1. ordered NbTaAl0.5Ga0.5 in P-3m1, 2 + 2 superlattice: r2SCAN density 10.52 g/cm3, mean nearest-neighbour (NN) spacing 2.696 Å, unit-cell edge length a 4.644 Å, c lattice constant 10.89 Å, average distance between Al and its 11 nearest neighbours 2.868 Å, average distance between Ga and its 11 nearest neighbours 2.865 Å
2. PdNi2 in P-3m1: MACE-MPA-0 (machine-learned potential) formation energy from the elements 0.08 eV/atom
3. BaSrGa6Al2 in P4mm, 1 + 1 superlattice: mBEEF near-Fermi-level density of states (DOS, window half-width ≈ 0.4 eV) 0.271 states/eV per atom
4. SrCoPdGa in P21/m, 2 + 2 superlattice: r2SCAN average distance between Pd and its 6 nearest neighbours 2.633 Å, average distance between Co and its 6 nearest neighbours 2.473 Å
5. InSb2Se, sheet: rVV10 formation energy from the elements -0.04 eV/atom
6. Ti2Fe3Pt3 in Pmmm: PBEsol (remark: doubtful) net magnetic moment μ 0.68 μB per atom
7. Nb5Mn in Cmmm: PBEsol formation energy from the elements -0.01 eV/atom
8. GdZr2Pd2 in I4/mmm: r2SCAN net magnetic moment μ 1.55 μB per atom